{"formula": "an extra Ta atom in amorphous TiSi", "case": "relaxed from the largest voids, mean over sites", "xc": "RPBE on r²SCAN geometries", "remark": "the same calculation in r2SCAN missed its lab check; a learned potential made the glass; single hops understate the barrier to diffusion", "barrier of the easiest single hop [eV]": 1.26, "solution energy at the easiest hop's saddle (against bulk Ta) [eV]": 1.13}